Crystal  Symmetry  Functional  Bulk modulus B_0 [GPa]
Li2Cu9NiGa4S16  P-42m  r²SCAN  74
Ca₄LaBiTa₂O₁₂  P2₁, No. 4  r²SCAN  131
TlPS₄  I-4, No. 82  r2SCAN+rVV10  25
BiNOF₆  Pa-3, No. 205  r2SCAN+rVV10  24
In₁₁S₁₆  R-3m, No. 166  GGA-PBEsol  59
Lu₂BiGa₃Mo₂O₁₂  I4₁/acd, No. 142  r2SCAN+U  168
PtAg₂H₂  Cmcm, No. 63  r2SCAN+D4  74
Mg6NbO8  Cmmm  r²SCAN  160
Zn₆Sn₃P₈  P-4m2, No. 115  r²SCAN  75
Tc₂Os₃C  P-3m1, No. 164  r²SCAN  399
PrCu₂Al₃  P6/mmm, No. 191  r²SCAN  103
Mg₁₁HgAs₈  Cc, No. 9  r2SCAN+rVV10  55